Calculated properties

Zr₂V₂C₃N [R3̄m] | PET-MAD-S 1.6 (machine-learned potential) (remark: without LO-TO splitting) | highest Γ-point phonon frequency 691 cm⁻¹
MgSc₂SnO₆ [R3] | r2SCAN (remark: without LO-TO splitting) | highest Γ-point phonon frequency 649 cm⁻¹